{"compound": "NbTaTe4", "space_group": "R3m", "system": "at 1.5 GPa", "method": "vdW-DF-C09", "computed band gap [eV]": 0.00}
{"compound": "SnZnS2", "space_group": "R-3m", "method": "rev-vdW-DF2", "lattice constant a [Å]": 3.847, "lattice constant c [Å]": 46.66, "density [g/cm³]": 4.135, "mean distance to the nearest neighbour [Å]": 2.467, "shortest distance from Zn to its first shell of neighbours [Å]": 2.300, "longest distance from Zn to its first shell of neighbours [Å]": 2.300}
{"compound": "trigonal Ga3NPAs", "space_group": "P3m1, #156", "method": "PET-MAD-S 1.6 (machine-learned potential)", "shear modulus (Hill average) [GPa]": 49.25, "Young's modulus (Hill average) [GPa]": 125.5, "elastic constant C11 [GPa]": 155.2, "elastic constant C12 [GPa]": 62.32, "elastic constant C13 [GPa]": 49.06, "elastic constant C33 [GPa]": 203.9}
{"compound": "trigonal Ga2NAs", "space_group": "P3m1, #156", "method": "MACE-MPA-0 (machine-learned potential)", "volume [Å³ per atom]": 17.3}
{"compound": "hexagonal ordered Ge0.5Si0.5O2", "space_group": "P63, #173", "system": "-3% biaxial (0001) strain at constant perpendicular cell length", "method": "rigid-ion Morse (force field)", "remark": "doubtful", "energy relative to the unstrained cell [meV/atom]": 11.66, "mean in-plane stress, positive in tension [GPa]": -2.240}
{"compound": "NaPb2S6I", "space_group": "Fm-3m", "method": "SevenNet-0 (machine-learned potential)", "remark": "without LO-TO splitting", "highest zone-center phonon [cm⁻¹]": 357}
{"compound": "delta′-Ti2N", "space_group": "I41/amd, #141", "system": "ε_biax = +1.6% in the (001) plane", "method": "GFN1-xTB (tight binding)", "energy relative to the unstrained cell [meV/atom]": 3.924, "mean in-plane stress, positive in tension [GPa]": 2.980}
{"compound": "rhombohedral ZrTa4C5 (zirconium tantalum carbide)", "space_group": "R-3m, #166", "system": "+2.4% strain along [0001], no Poisson relaxation", "method": "r²SCAN", "density of states within about 0.2 eV of the Fermi level [states/eV per atom]": 0.283, "energy relative to the unstrained cell [meV/atom]": 11.07, "uniaxial stress, positive in tension [GPa]": 12.69}
{"compound": "ScBiSeTe2", "system": "ultrathin sheet", "method": "MACE-MPA-0 (machine-learned potential)", "formation energy [eV per atom]": -0.82}
{"compound": "K2AuAs", "space_group": "Cmcm", "system": "+2% biaxial strain in the (001) plane, other dimensions held", "method": "GGA-PBEsol", "electron effective mass [electron masses]": 0.28}
{"compound": "alpha-Fe2O3", "space_group": "R-3c, #167", "system": "AFM, alternating (10-10) planes", "method": "GGA-PBEsol", "magnetic moment [μB per atom]": 0.00, "lab value": "Fe2O3 (α (hematite), R-3c): saturation moment per atom = 0.002 μB (in a saturating field, along perpendicular to [111], weak ferromagnetic moment of canted antiferromagnet)"}
{"compound": "tetragonal AgCs2SbI6", "space_group": "P4/mmm, #123", "system": "-2.25% uniaxial strain parallel to [110]", "method": "GGA-PBE", "energy relative to the unstrained cell [meV/atom]": 1.379, "uniaxial stress, positive in tension [GPa]": -0.433}